Within r²SCAN, an O atom (bonded to 1 In and 3 Zn; 3.61 Å from the defect) at interstitial H (charge +1; as a hydroxyl; nearest metals Ga at 2.3 Å, Ga at 2.7 Å, Zn at 2.7 Å, In at 2.8 Å and Zn at 3.0 Å) in a-InGaZnO4 model prepared by cooling at 270 K/ps (remark: such values missed their lab check; a learned potential made the glass) is found to have an oxygen-17 quadrupolar coupling C_Q of 2.57 MHz and a quadrupolar asymmetry of 0.59.